{"compound": "low-cristobalite SiO2(101) carrying 4.9 single silanol (≡Si–OH) sites per nm²", "system": "etch step (*CH2)2(*O)SiF + HCl(g) → (*CH2)2SiClF + *OH (HCl breaking the Si-O back bond; CH2 in place of two of the site's O neighbours), 1.63 nm² slab model", "method": "r2SCAN+rVV10", "remark": "the saddle covers only a later part of the step; the saddle covers only part of the step", "Si-Cl distance at the transition state (a bond that the reaction forms) [Å]": 2.78, "O-H distance at the transition state (a bond that the reaction forms) [Å]": 0.98, "Cl-H distance at the transition state (a bond that the reaction breaks) [Å]": 3.83, "Si-O distance at the transition state (a bond that the reaction breaks) [Å]": 1.78}